Task: estimate the r2SCAN+rVV10 result for the reaction O-H* + SiCl4 → O-SiCl3* + HCl on amorphous SiO2 with 4.1 OH/nm² (1.45 nm² periodic slab model) (remark: this method missed its lab check on barriers; one patch of a glass that a learned potential made; the slab has a lower form).
Answer: transition-state level, with the zero of energy at the separated reactants 0.51 eV

Q: What does r2SCAN+rVV10 give for the reaction [C8H17S]* + HfCp(NMe2)3 → NMe2* + [C8H17S]Hf(C5H5)(NMe2)2 (HfCp(NMe2)3 = (cyclopentadienyl)tris(dimethylamido)hafnium) at a full inhibitor layer of 1-octanethiol (bound by OctSH → C8H17S* + ½ H2; 6.1 per nm²), less one molecule per cell, on bare Cu(111) (1.48 nm² cell) (remark: not checked against measurements; a lower path may exist; from a constrained structure, not a true saddle)?
A: The transition-state level, with the zero of energy at the separated reactants is 5.79 eV and the activation barrier from the adsorbed state is 6.36 eV.

Q: What does optB88-vdW//r2SCAN+rVV10 give for the reaction [C3H7O]* + Hf(NMe2)4 → NMe2* + [C3H7O]Hf(NMe2)3 (Hf(NMe2)4 = tetrakis(dimethylamido)hafnium) at a full inhibitor layer of isopropanol (bound by iPrOH → C3H7O* + ½ H2; 3.8 per nm²) on clean Ru(0001) (1.57 nm² periodic slab model) (remark: not checked against measurements; the top may be a constrained point on the way into the layer)?
A: The transition-state level, with the zero of energy at the separated reactants is 0.66 eV.

Task: estimate the ωB97M-V//r2SCAN+rVV10 result for the reaction O-[C3H9Si]* + HfCp(NMe2)3 → O-Hf(C5H5)(NMe2)2* + [C3H9Si]NMe2 (HfCp(NMe2)3 = (cyclopentadienyl)tris(dimethylamido)hafnium) at a full inhibitor layer of (dimethylamino)trimethylsilane (bound by SiMe3(NMe2) + H* → SiC3H9* + C2H7N; 2.5 per nm²), less one molecule per cell, on amorphous HfO2 with 6.7 OH/nm² (1.19 nm² periodic slab model) (remark: not checked against measurements; from a constrained structure, not a true saddle; one patch of a glass that a learned potential made; the true top may be higher).
Answer: transition-state level, with the zero of energy at the separated reactants 0.54 eV and activation barrier from the adsorbed state 1.82 eV

Q: What does rev-vdW-DF2//r2SCAN+rVV10 give for the reaction O-H* + MoCl5 → O-MoCl4* + HCl at a full inhibitor layer of pivalic acid (bound by tBuCOOH + OH* → C5H9O2* + H2O; 3.6 per nm²), less one molecule per cell, on amorphous Al2O3 with 7.2 OH/nm² (1.11 nm² periodic slab model) (remark: not checked against measurements; from a constrained structure, not a true saddle; one patch of a glass that a learned potential made; the slab has a lower form; the true top may be higher)?
A: The transition-state level, with the zero of energy at the separated reactants is 0.42 eV, the activation barrier from the adsorbed state is 1.12 eV and the shift of the transition-state energy by the inhibitor, inhibited less uninhibited surface, each at its best site is 1.43 eV.

Q: What does r2SCAN+rVV10 give for the reaction [CH2O]* + Mo(NtBu)2(NMe2)2 → NMe2* + [CH2O]Mo(NtBu)2(NMe2)* (Mo(NtBu)2(NMe2)2 = bis(tert-butylimido)bis(dimethylamido)molybdenum) at a full inhibitor layer of trimethoxy(propyl)silane (bound by Si(nPr)(OMe)3 → SiC5H13O2* + CH2O* + ½ H2; 2.0 per nm²), less one molecule per cell, on bare Mo(110) (1.54 nm² cell) (remark: not checked against measurements)?
A: The transition-state level, with the zero of energy at the separated reactants is -0.38 eV, the activation barrier from the adsorbed state is 0.85 eV and the reaction energy before product desorption, relative to the separated reactants is -1.25 eV.

Task: estimate the rev-vdW-DF2//r2SCAN+rVV10 result for the reaction Si2Cl6 → Si2Cl5* + Cl* on bare W(110) (1.13 nm² cell) (remark: r2SCAN+rVV10 missed its lab check on barriers).
Answer: transition-state level, with the zero of energy at the separated reactants -0.53 eV

Q: What does r2SCAN on r2SCAN+rVV10 geometries give for the reaction Si-CH3 + H2 → Si-H + CH4 of one molecule with one Si-CH3 bond in amorphous Si40C44H60 (SiC:H, [H] = 42 at.%) (at a representative 1.88 Å Si–C bond, with the attacked Si coordinated by 4 C, and the leaving C by 3 H and 1 Si at 106°, 108° and 120° to that bond) (remark: barely checked against measurements; the glass is a bond-switching model; other bonds change too; probably about 0.2 eV too low, to judge by coupled cluster on molecules)?
A: The E(TS) − E(free molecule) − E(empty glass) is 3.08 eV and the ΔE‡ relative to the molecule's lowest minimum beside the bond is 2.85 eV.

Q: What does PBE0-D3(BJ) on r2SCAN+rVV10 geometries give for the reaction Si-Si + H2 → Si-H + H-Si of one molecule with one Si-Si bond in hydrogenated amorphous Si network (H12Si108) in which 10% of the atoms are H (lowest among the bonds of this kind examined) (remark: barely checked against measurements; a learned potential made the glass; some cells of the glass have a lower form; probably about 0.2 eV too low, to judge by coupled cluster on molecules)?
A: The E(TS) − E(free molecule) − E(empty glass) is 0.88 eV.

Q: What does rev-vdW-DF2 on r2SCAN+rVV10 geometries give for the reaction Si-N + HCl → Si-Cl + H-N of one molecule with one Si-N bond in amorphous Si40O40N18C10H14 cell representing SiOCN with 11 at.% H (for one 1.72 Å bond between the attacked Si (bound to 1 O, 3 N) and the leaving N (bound to 1 H, 2 Si, at 116° and 116° to the bond), selected for a low-energy transition state) (remark: barely checked against measurements; the glass is a bond-switching model; probably about 0.2 eV too low, to judge by coupled cluster on molecules; the highest of 2 saddles; the attacked bond doesn't fully break)?
A: The E(TS) − E(free molecule) − E(empty glass) is -0.46 eV and the ΔE‡ relative to the molecule's lowest minimum beside the bond is 0.09 eV.

Task: estimate the rev-vdW-DF2//r2SCAN+rVV10 result for the reaction [C5H7O2]* + MoO2Cl2 → Cl* + [C5H7O2]MoO2Cl at a full inhibitor layer of acetylacetone (enol) (bound by Hacac + NH2* → C5H7O2* + NH3; 3.4 per nm²) on amorphous Si3N4 surface with 4.3 NH2 nm⁻² and 4.3 NH nm⁻² (1.16 nm² periodic slab model) (remark: not checked against measurements; a higher saddle may lie on the way; its edge-sharing tetrahedra may be unusually reactive; one patch of a glass that a learned potential made; the slab has a lower form).
Answer: transition-state level, with the zero of energy at the separated reactants 2.50 eV and activation barrier from the adsorbed state 3.35 eV

Q: What does HSE06-D3(BJ)//r2SCAN+rVV10 give for the reaction Mo(PhEt)2 → Mo(PhEt)* + PhEt (Mo(PhEt)2 = bis(ethylbenzene)molybdenum) on amorphous Ta2O5 with 4.7 OH/nm² (1.27 nm² periodic slab model) (remark: r2SCAN+rVV10 missed its lab check on barriers; a lower path may exist; from a constrained structure, not a true saddle; one patch of a glass that a learned potential made; the slab has a lower form)?
A: The transition-state level, with the zero of energy at the separated reactants is 1.23 eV.